PBEsol on HSE06 geometries predicts that Sr on Hf's site next to Y on Hf's site in HfZrO4 (space group Pc) (polar orthorhombic phase, Hf and Zr in alternate (001) planes, charge 0, spin 1/2, about C1 symmetry) (remark: a lower, rearranged state exists) has a total hafnium spin population of -0.01 electrons, a total oxygen spin population of 1.03 electrons, a total strontium spin population of 0.00 electrons, a total yttrium spin population of 0.00 electrons and a total zirconium spin population of -0.02 electrons.
PBEsol on HSE06 geometries predicts that a defect pair of W on the Hf site and Lu on the Hf site in monoclinic HfO₂ (-1 charge state, S = 1, near-C1 symmetry) has a total hafnium spin population of 0.13 electrons, a total lutetium spin population of 0.00 electrons, a total oxygen spin population of 0.51 electrons and a total tungsten spin population of 1.37 electrons.
DD-PBE0 on HSE06 geometries predicts that a defect pair of P on the Si site and P on the Si site in HfSiO₄ (space group I4₁/amd, tetragonal) (charge state -1, total spin 1/2, approximate point group C1) (remark: this charge is never the stable one) has a total hafnium spin population of 0.05 electrons, a total oxygen spin population of 0.41 electrons, a total phosphorus spin population of 0.52 electrons and a total silicon spin population of 0.01 electrons.